Calculated properties

| Compound | Symmetry | Case | Theory | Remark | Result |
|---|---|---|---|---|---|
| 4H-SiC | P63mc | Al on Si's site next to B on Si's site, 4H polytype, charge -1, spin 1/2, on the hexagonal site of Si and the quasi-cubic site of Si, about Cs symmetry, nucleus: C with 1 B at 1.60 Å, 2 Si at 1.86 to 1.87 Å and 1 Al at 2.02 Å, 3.19 Å from the atom with the most spin | HSE06 | - | isotropic ¹³C hyperfine coupling constant 14.6 MHz; ¹³C anisotropic hyperfine parameter b (A∥ = a + 2b) 5.90 MHz; Voronoi atomic spin population ρ 0.057 electrons; local s-channel spin population (PAW-sphere projection) 0.003 electrons; p-projected spin magnetization within the atom's PAW sphere 0.033 electrons |
| diamond (C) | - | As_C-C_i associate, charge 0, spin 1/2, about Cs symmetry, nucleus: C with 3 C at 1.33 to 1.45 Å and 1 As at 2.01 Å, part of the defect, 1.33 Å from the atom with the most spin | r²SCAN on HSE06 geometries | its atoms moved far from the named sites; in a test radical the isotropic part was over 25% off the all-electron value | isotropic ¹³C hyperfine coupling constant -25.2 MHz; ¹³C anisotropic hyperfine parameter b (A∥ = a + 2b) -1.99 MHz |